When the rubidium copper vanadium sulfide Rb2CuVS4 (Fddd) is calculated with DD-RSH-CAM with spin-orbit coupling, the calculated Eg^dir − Eg (DD-RSH-CAM) is 0.27 eV.

We ran r2SCAN meta-GGA on the (130) surface of Cu3VO6 (Cmc21) and found that its semilocal EA is 6.50 eV and its semilocal ionization energy is 7.24 eV.

When hP12-WB2 (P63/mmc) is calculated with r2SCAN meta-GGA, the net magnetization is 0.00 Bohr magnetons per atom.

We ran r2SCAN meta-GGA on Sc5Ge3N (P63/mcm) and found that its calculated density is 4.79 g/cc, its E_compound − E_competing phases is 1 meV per atom, its cohesive energy is 5.26 eV per atom and its density of states at the Fermi level is 0.19 per eV per atom.

When the manganese ruthenium silicide Mn4RuSi3 (P-31m) is calculated with r2SCAN meta-GGA, the net magnetization is 1.66 Bohr magnetons per atom.

We ran r²SCAN+U on interstitial O in LiFeGe2O6 (C2/c) and found that its Eb of one added O atom is -1.76 eV, its volume change on inserting one O atom is 36.5 Å³ and its net spin moment change of the simulation cell after inserting one oxygen atom is 0.00 μ_B.

We ran r2SCAN meta-GGA on CaRu4B4 (P42/n) and found that its calculated density is 7.30 g/cc, its E_compound − E_competing phases is 16 meV per atom, its cohesive energy is 6.18 eV per atom and its density of states at the Fermi level is 0.81 per eV per atom.

We ran r2SCAN meta-GGA on the zirconium tin oxide ZrSnO4 (P2/c) and found that its calculated density is 6.20 g/cc, its E_compound − E_competing phases is 40 meV per atom and its cohesive energy is 6.12 eV per atom.

We ran r2SCAN meta-GGA on a neutral N vacancy in SrHf3N4 (P63/mmc) (N-rich) and found that its energy of formation is 3.73 eV.

When a v_Co^0 center in intermetallic Mn4Co3 (R-3) (in the cobalt-rich limit) is calculated with r2SCAN meta-GGA, the energy of formation is 2.39 eV.

When the scandium iron silicide ScFe3Si2 (P6/mmm) is calculated with r2SCAN meta-GGA, the shear modulus is 105 GPa and the tensile modulus is 257 GPa.

We ran r2SCAN meta-GGA on Ga3VO7 (R3m) and found that its flatness of the equilibrium crystal shape is 1.